DFT results

HSE06 run on V_O with added N near the a-SiO2/a-InGaZnO4 interface, z = 0.8 Å into amorphous InGaZnO4, with z = 0 at interface 1 (remark: one site in one model; a lower structure may be missing; not checked against measurements) finished: binding energy of N relative to a free N atom (positive if bound), Fermi level at the CBM of amorphous InGaZnO4 = 4.52 eV
HSE06 run on V_O with added N near the a-Al2O3/a-InGaZnO4 interface, z = 0.7 Å into amorphous InGaZnO4, with z = 0 at interface 2 (remark: one site in one model; not checked against measurements) finished: energy gain on capture of a free N atom (positive if bound) without change of the charge state +1 = 5.15 eV, energy gain on capture of a free N atom (positive if bound) without change of the charge state 0 = 4.84 eV
HISS run on V_O with added N near the a-HfO2/a-In2O3 interface, z = 1.0 Å into amorphous HfO2, with z = 0 at interface 1 (remark: one site in one model; a lower structure may be missing; includes a wider rearrangement of the stack; not checked against measurements) finished: energy gain on capture of a free N atom (positive if bound) without change of the charge state +2 = 3.04 eV, energy required to remove the N atom to a free atom, with the Fermi level at the VBM of amorphous In2O3 = 6.95 eV, dissociation energy for release of a free N atom, EF at midgap of a-In2O3 = 3.99 eV
r2SCAN run on V_O with added N near the a-Al2O3/a-InGaZn4O7 interface, z = 5.2 Å into amorphous Al2O3, with z = 0 at interface 1 (remark: one site in one model; a nearby site is lower; a lower state of another sort isn't counted; includes a wider rearrangement of the stack; a lower structure may be missing; not checked against measurements) finished: energy required to remove the N atom to a free atom, with the Fermi level at the VBM of amorphous InGaZn4O7 = 1.71 eV, dissociation energy for release of a free N atom, EF at midgap of a-InGaZn4O7 = 2.37 eV, binding energy of N relative to a free N atom (positive if bound), Fermi level at the CBM of amorphous InGaZn4O7 = 3.36 eV
r2SCAN run on V_O with added N near the a-HfO2/a-InGa3Zn2O8 interface, z = 1.0 Å into amorphous HfO2, with z = 0 at interface 1 (remark: one site in one model; not checked against measurements) finished: energy gain on capture of a free N atom (positive if bound) without change of the charge state 0 = 6.16 eV